DFT results

Ba₅Sn₃ (space group Fmmm), substitutional Ga impurity at the Sn site (GaSn) (8-fold site), 1 out of 12 | r²SCAN | electronic DOS in a window of about ±0.4 eV centered on the Fermi energy 0.562 states/eV per atom